At the vdW-DF level, Pb2HfNbSe6 (P4/mmm) shows a density of states N(E) averaged over approximately EF ± 0.2 eV of 0.458 states/eV per atom.

According to r2SCAN, Mo5W4 (P-3m1) has a ρ of 14.18 g/cm3, an avg. NN distance rNN of 2.731 Å, a unit-cell parameter a of 4.478 Å, a c of 8.196 Å and an average distance from the Mo site to its 8 nearest neighbors of 2.739 Å.

At the PBEsol+D3(BJ) level, Sb2Se2Te (R3m) (+2.25% shear strain between [11-20] and [1-100]) shows an energy relative to the unstrained structure of 1.610 meV/atom and a shear stress of 0.853 GPa.

At the HSE06+D3 level, C20H8N2S4 (P21/c) (at a pressure of 0.5 GPa) shows a theoretical Eg (direct) of 2.642 eV.